First-principles data

| crystal | symmetry | system | theory | lowest static frequency in the superlattice at 300 K by SCPH in a learned potential [cm⁻¹] | static frequency of the softest mode that doubles the cell at 300 K by SCPH in a learned potential [cm⁻¹] | anharmonicity σ, with zero-point motion, at 300 K by SCPH in a learned potential | vibrational free energy at 300 K by SCPH in a learned potential [meV per atom] | temperature from which it is stable by SCPH in a learned potential [K] | anharmonicity σ, without zero-point motion, at 300 K by SCPH in a learned potential |
|---|---|---|---|---|---|---|---|---|---|
| BaInReO6 | P-6c2, hexagonal | temperature: 300 | PET-OMAD, anharmonic (SCPH), on a structure that the potential relaxed and DFT didn't | 13 | 13 | 0.28 | 21.9 | 0.0 | 0.27 |